A surface Ru atom (bonded to 9 Ru, and to O of the adsorbate; level with the adsorbate-free surface's top heavy atom; one of 2 alike) beside intact adsorbed HCHO on bare (0001)-oriented ruthenium surface (surface coverage 0.99 nm⁻²) was studied in r2SCAN+rVV10, where its minimum bond distance r_min(Ru–Ru) equals 2.59 angstrom, its largest bonded Ru–Ru distance equals 2.76 angstrom and its length of the Ru-O bond to the adsorbed species equals 2.12 angstrom.